At the r²SCAN level, B₂LuRu (Pnma, #62) (face: (2 1 0), rich: Lu) shows a surface energy of the lowest termination of (210) at the Lu-rich limit of 1.88 J/m² and a work function of the lowest termination of (210) at the Lu-rich limit of 2.82 eV.